First-principles data

| Formula | Symmetry | System | Theory | Nearest-neighbor As–C distance [Å] | Spring constant for stretching between arsenic and the closest carbon atom [eV/Å²] | As–C distance (2nd to 4th nearest C atoms) [Å] | Radial force constant kr between As and each of the 2nd to 4th closest neighbouring C atoms [eV/Å²] |
|---|---|---|---|---|---|---|---|
| 3C-silicon carbide | F-43m, #216 | point defect As(i), charge state +5 | r2SCAN meta-GGA | 1.91 | 11.7 | 1.93 | 10.4 |